Simulation summary

With r2SCAN + SOC, we obtain for AgCuCdGeSe4 (space group I-4) (remark: The undoped crystal's own electrons and holes change the coefficient by 10 μV/K or more up to 10¹⁸ per cm³ at 300 K, up to 10¹⁹ at 600 K and up to 10²⁰ at 900 K, and the second set's often at heavier doping and lower temperature too. Those values, of which some even have their sign reversed, hang on the gap, and on giving electrons and holes the same relaxation time. r2SCAN usually makes a gap too narrow. HSE06 gives these bands a gap of 0.76 eV) an intrinsic carrier conc. (T = 300 K) of 1.9e+17 cm^-3, an intrinsic carrier conc. (T = 600 K) of 2.2e+18 cm^-3 and an intrinsic carrier conc. (T = 900 K) of 8e+18 cm^-3. With r2SCAN meta-GGA, we obtain for Ga2AlN3 (space group Imm2) an rms vibrational amplitude of gallium along a single axis at T = 298 K of 0.057 Å, an rms vibrational amplitude of aluminum along a single axis at T = 298 K of 0.057 Å and an rms vibrational amplitude of nitrogen along a single axis at T = 298 K of 0.061 Å. With r2SCAN + SOC, we obtain for electrons in CaTeO4 (space group Pbcn) a thermoelectric power at 900 K and a carrier density of 1e+18 cm⁻³ of -568 μV/K, a thermoelectric power at 900 K and a carrier density of 1e+19 cm⁻³ of -372 μV/K, a thermoelectric power at 900 K and a carrier density of 1e+20 cm⁻³ of -185 μV/K and a thermoelectric power at 900 K and a carrier density of 1e+21 cm⁻³ of -55 μV/K. With r2SCAN+rVV10, we obtain for Mg₄Te₃S (space group Pmn2₁, no. 31) (at a temperature of 300 K) a κ_ph of 6.6 W/(m·K), a lattice thermal conductivity without isotope scattering of 6.9 W/(m·K), a κ_L at 100 nm grain size of 3.1 W/(m·K), a lattice thermal diffusivity α_L of 5.2 mm²/s, a constant-volume heat capacity of 1.26 MJ/(m³ K) and a heat-capacity-weighted anharmonic linewidth-to-frequency ratio in percent of 0.98. With r2SCAN+rVV10, we obtain for Ir(SO₄)₂ (space group C2/m, no. 12) a magnetic moment per atom of 0.00 μB per atom. With HSE06 + SOC, we obtain for electron transport in defect chalcopyrite ZnGa₂Se₄ a thermoelectric power at 900 K and a carrier density of 1e+18 cm⁻³ of -420 μV/K, a thermoelectric power at 900 K and a carrier density of 1e+19 cm⁻³ of -232 μV/K and a thermoelectric power at 900 K and a carrier density of 1e+20 cm⁻³ of -105 μV/K. Calculations on Sr₃Mo₂N₆ (space group Imm2, no. 44) with r2SCAN meta-GGA yield a frequency of the strongest IR mode of 519 cm⁻¹, an intensity of the strongest IR band of 7109 km/mol, an IR intensity summed over all modes of 16876 km/mol and a maximum polar LO phonon wavenumber of 921 cm⁻¹. Calculations on hole transport in NaOH·H₂O (space group Pbca, no. 61) with HSE06 + SOC (remark: The holes are so heavy that they may hop rather than move in bands, which the calculation assumes) yield a (PF/τ)_max (300 K) of 12 ×10¹⁰ W/(m K² s), a (PF/τ)_max (600 K) of 15 ×10¹⁰ W/(m K² s) and a (PF/τ)_max (900 K) of 15 ×10¹⁰ W/(m K² s). With r2SCAN meta-GGA, we obtain for YAl₇N₈ (space group Cm, no. 8) (at a temperature of 300 K) a 50% quantile of the κ_L-weighted phonon frequency distribution of 105 cm⁻¹ and a 90% quantile of the κ_L-weighted phonon frequency distribution of 366 cm⁻¹. With r2SCAN meta-GGA, we obtain for CrVO4-type TlPO₄ (remark: without LO-TO splitting) a highest optical phonon frequency at Γ of 1090 cm⁻¹. With r2SCAN meta-GGA, we obtain for La2SiO4(CO3) (space group P-1) a nearest-neighbour bond length d(C–O) of 1.28 Å, a nearest-neighbour bond length d(Si–O) of 1.62 Å and a nearest-neighbour bond length d(La–O) of 2.45 Å. Calculations on electron transport in Be₂SnSiP₄ (space group I4̄, no. 82) with HSE06 + SOC yield a thermoelectric power at 900 K and a carrier density of 1e+18 cm⁻³ of -614 μV/K, a thermoelectric power at 900 K and a carrier density of 1e+19 cm⁻³ of -420 μV/K, a thermoelectric power at 900 K and a carrier density of 1e+20 cm⁻³ of -247 μV/K and a thermoelectric power at 900 K and a carrier density of 1e+21 cm⁻³ of -112 μV/K. With r2SCAN+rVV10, we obtain for SrLaAgSeS₂ (space group Cmcm, no. 63) (remark: has imaginary modes) a frequency of the most unstable phonon mode of -30 cm⁻¹, a maximum phonon wavenumber of 275 cm⁻¹ and a maximum longitudinal phonon frequency at the Gamma point of 275 cm⁻¹. Calculations on KMgP (space group P4/nmm) (at 600 K) with r2SCAN meta-GGA yield a κ_L along a in a single 100 nm grain of 2.4 W/(m·K), a grain-interior phonon thermal conductivity parallel to b at 100 nm grain size of 2.4 W/(m·K) and a lattice contribution to the thermal conductivity along c within one grain of size 100 nm of 0.86 W/(m·K). With HSE06 + SOC, we obtain for electrons in Sn(AsO4)F (space group Pnma) a thermoelectric power at 600 K and a carrier density of 1e+18 cm⁻³ of -459 μV/K, a thermoelectric power at 600 K and a carrier density of 1e+19 cm⁻³ of -265 μV/K and a thermoelectric power at 600 K and a carrier density of 1e+20 cm⁻³ of -100 μV/K. With r2SCAN + SOC, we obtain for electron transport in LiN₃·H₂O (space group P6₃/mcm, no. 193) a (PF/τ)_max (300 K) of 8.3 ×10¹⁰ W/(m K² s), a (PF/τ)_max (600 K) of 19 ×10¹⁰ W/(m K² s) and a (PF/τ)_max (900 K) of 24 ×10¹⁰ W/(m K² s). Calculations on electron transport in Mg₂HfTiN₄ (space group P2/m, no. 10) with r2SCAN + SOC (remark: The undoped crystal's own electrons and holes change the coefficient by 10 μV/K or more up to 10¹⁸ per cm³ at 900 K, and the second set's often at heavier doping and lower temperature too. Those values hang on the gap, and on giving electrons and holes the same relaxation time. r2SCAN usually makes a gap too narrow. HSE06 gives these bands a gap of 1.54 eV) yield a (PF/τ)_max (300 K) of 9.7 ×10¹⁰ W/(m K² s), a (PF/τ)_max (600 K) of 31 ×10¹⁰ W/(m K² s) and a (PF/τ)_max (900 K) of 56 ×10¹⁰ W/(m K² s). With r2SCAN + SOC, we obtain for electron transport in In₂SnTe (space group I4̄2d, no. 122) (remark: The undoped crystal's own electrons and holes change the coefficient by 10 μV/K or more up to 10¹⁸ per cm³ at 600 K and up to 10¹⁹ at 900 K, and the second set's often at heavier doping and lower temperature too. Those values hang on the gap, and on giving electrons and holes the same relaxation time. r2SCAN usually makes a gap too narrow. HSE06 gives these bands a gap of 0.19 eV) a thermoelectric power at room temperature and a carrier density of 1e+18 cm⁻³ of -65 μV/K and a thermoelectric power at room temperature and a carrier density of 1e+19 cm⁻³ of -34 μV/K. Calculations on Sc₂In₄O₉ (space group P3̄c1, no. 165) with r2SCAN meta-GGA yield an rms vibrational amplitude of scandium along a single axis at T = 298 K of 0.065 Å, an rms vibrational amplitude of indium along a single axis at T = 298 K of 0.064 Å and an rms vibrational amplitude of oxygen along a single axis at T = 298 K of 0.075 Å. Calculations on SrAs₃ (space group C2/m, no. 12) with r2SCAN+rVV10 yield an average phonon frequency of 143 cm⁻¹, a first-moment Debye temperature of 274 K, a largest phonon band gap of 34 cm⁻¹, a zero-point vibrational energy of 26.6 meV/atom and a specific heat at constant volume at 298 K of 0.305 J/g·K. Calculations on HgZn3S4 (space group P-43m) with r2SCAN meta-GGA yield a largest linear electro-optic coefficient of 4.93 pm/V, a maximum electro-optic figure of merit n³r of 74.7 pm/V, a maximum n³r/ε with ε along the applied field of 6.94 pm/V and a refraction index of 2.475. With r2SCAN+U, we obtain for NaFe(SO4)2 (space group C2/m) a volume per atom of 12.3 Å³/atom. Calculations on CuMgF6 (space group R-3) with r2SCAN and HSE06 yield a clamped-ion dielectric permittivity ε(∞) of 3.44, an ionic dielectric constant of 2.56, a refraction index of 1.85, an optical birefringence of 0.074, a normal-incidence reflectance below the band gap of 0.090 and an electronic contribution to the polarizability of 9.66 Å³ per formula unit. With r2SCAN+rVV10, we obtain for CaMg₂Bi₂ (space group P3̄m1, no. 164) a maximum phonon wavenumber of 276 cm⁻¹, a maximum longitudinal phonon frequency at the Gamma point of 248 cm⁻¹, an average phonon frequency of 140 cm⁻¹, a first-moment Debye temperature of 269 K, a largest phonon band gap of 38 cm⁻¹ and a zero-point vibrational energy of 26.1 meV/atom. Calculations on LaNiIn₄ (space group Cmcm, no. 63) with r2SCAN meta-GGA yield an rms displacement of In along the a axis at 298 K of 0.099 Å, an rms displacement u_rms of In along [010] at T = 298 K of 0.097 Å and a root-mean-square displacement of indium along the c axis at 298 K of 0.105 Å. With r2SCAN+rVV10, we obtain for La₃ZnO (space group Imma, no. 74) an rms displacement of La along the a axis at 298 K of 0.117 Å, an rms displacement u_rms of La along [010] at T = 298 K of 0.121 Å, a root-mean-square displacement of lanthanum along the c axis at 298 K of 0.125 Å, an rms displacement of Zn along the a axis at 298 K of 0.150 Å, an rms displacement u_rms of Zn along [010] at T = 298 K of 0.133 Å and a root-mean-square displacement of zinc along the c axis at 298 K of 0.139 Å. Calculations on Rh₃Pb₂Se₂ (space group R3̄m, no. 166) with r2SCAN meta-GGA yield a calculated band-gap energy of 0.00 eV. Calculations on Hg₃S₂F₂ (space group I2₁3, no. 199) with r2SCAN meta-GGA yield a nearest-neighbour bond length d(Hg–S) of 2.40 Å and a nearest-neighbour bond length d(Hg–F) of 2.59 Å. Calculations on half-Heusler TaCoSn with r2SCAN + SOC (remark: The undoped crystal's own electrons and holes change the coefficient by 10 μV/K or more up to 10¹⁸ per cm³ at 900 K, and the second set's often at heavier doping and lower temperature too. Those values hang on the gap, and on giving electrons and holes the same relaxation time. HSE06 gives these bands a gap of 1.44 eV) yield an electrical conductivity per relaxation time σ/τ of the undoped material at 600 K of 0.00023 ×10¹⁸ per Ω m s and an electrical conductivity per relaxation time σ/τ of the undoped material at 900 K of 0.020 ×10¹⁸ per Ω m s. With HSE06 hybrid DFT, we obtain for NaCu(IO3)3 (space group P-1) a clamped-ion dielectric permittivity ε(∞) of 3.58, a refraction index of 1.89, an optical birefringence of 0.107, a normal-incidence reflectance below the band gap of 0.095 and an electronic contribution to the polarizability of 23.0 Å³ per formula unit. With HSE06 + SOC, we obtain for hole transport in Ag₄Hg₃Sn₂Se₉ (space group P1, no. 1) a (PF/τ)_max (300 K) of 5.4 ×10¹⁰ W/(m K² s), a (PF/τ)_max (600 K) of 16 ×10¹⁰ W/(m K² s) and a (PF/τ)_max (900 K) of 23 ×10¹⁰ W/(m K² s). Calculations on Cu₃NbO₄ (space group I4̄2m, no. 121) with r2SCAN + SOC (remark: The undoped crystal's own electrons and holes change the coefficient by 10 μV/K or more up to 10²¹ per cm³ at 300 K, up to 10²¹ at 600 K and up to 10²¹ at 900 K, and the second set's often at heavier doping and lower temperature too. Those values, of which some even have their sign reversed, hang on the overlap, and on giving electrons and holes the same relaxation time. r2SCAN can close a real gap. HSE06 gives these bands a gap of 1.35 eV) yield a thermoelectric power of the undoped crystal parallel to the a axis at room temperature of -59 μV/K, a thermoelectric power of the undoped crystal parallel to the a axis at 600 K of -82 μV/K, a thermoelectric power of the undoped crystal parallel to the a axis at 900 K of -92 μV/K, an intrinsic S_cc(300 K) of -11 μV/K, an intrinsic S_cc(600 K) of -54 μV/K and an intrinsic S_cc(900 K) of -74 μV/K.